First-principles data

Al2As4GaIn3P2 (space group C2) by r²SCAN (remark: doubtful: it includes the strain energy of another functional's geometry) → energy relative to the composition-weighted average of In3Ga3P2As4 and In3Al3P2As4 in their P2 forms 2.379 meV/atom